Crystal & Case & Method & Remark & Areal density of Zr(film)–Ta(electrode) contacts [per nm²] & Minimum Zr(film)–Ta(electrode) interatomic distance d$_{min}$ [Å] & Average Zr(film)–Ta(electrode) contact distance [Å] & Areal density of Hf(film)–Ta(electrode) contacts [per nm²] & Minimum Hf(film)–Ta(electrode) interatomic distance d$_{min}$ [Å] & Average Hf(film)–Ta(electrode) contact distance [Å] \\
\hline
a shorted capacitor of polar (Pca21) Hf0.5Zr0.5O2 (001) between Ta-ended TaN(111) electrodes & 8 cation planes thick, ordered alloy, rock-salt TaN strained to fit the film, abrupt single-domain model, polarization counted from cubic fluorite, with 1/2 N added for each outermost cation at its top interface, polarized toward the top interface, at the interface that the polarization points toward & r2SCAN+rVV10 & not checked against measurements; an electrode reconstructed; the film became distorted at an interface; the film reconstructed here & 13.9 & 2.97 & 3.55 & 11.4 & 3.04 & 3.30 \\